First-principles data

Compound, Space group, Theory, Incompressibility [GPa]
monoclinic HfNbW4Zr2Si8, Pm, PET-OMat-S (machine-learned potential), 182
zinc-blende GeC, F-43m, r²SCAN+rVV10, 198
tetragonal ordered HgTe0.5S0.5, P-4m2, PBEsol, 49
trigonal GaAlNP, P3m1, PET-OMat-S (machine-learned potential), 105
SnSi5C6, Cm, PET-OMat-S (machine-learned potential), 188
triclinic SiGe3N4O2, P1, MACE-MPA-0 (machine-learned potential), 95
orthorhombic TiCrH, Amm2, PBEsol, 180
rhombohedral PbSiGe2, R3m, PET-MAD-S 1.6 (machine-learned potential), 55